Formula & Symmetry & Method & Density of states within about 0.4 eV of the Fermi energy [states/eV per atom] \\
\hline
SnPtS$_{3}$Te & Cm & r2SCAN+D3(BJ) & 0.127 \\